Computed values

Q: What does HISS give for LaY2O4 (Cmcm) (+1.5% biaxial strain in the (001) plane, other dimensions held)?
A: The computed bandgap energy is 0.00 eV.

Task: estimate the PET-OMAD-S (machine-learned potential) result for Sr3Sb2O8 (R-3m) (-2% biaxial strain parallel to (0001)).
Answer: V/N 15.2 Å³/atom

Q: What does PET-OMAD-S (machine-learned potential) give for ordered In0.8Al0.1Ga0.1P0.6As0.4 (C2)?
A: The softest optical mode frequency at q = 0 (negative if unstable) is 45.34 cm⁻¹.

Task: estimate the r2SCAN result for ordered YIn0.5Al0.5N2 (C2/m).
Answer: ρ 6.223 g cm⁻³, mean nearest-neighbor separation 2.242 Å, lattice parameter a 10.69 Å, lattice constant b 3.326 Å, lattice parameter c 5.745 Å and β (conventional cell) 100.9 °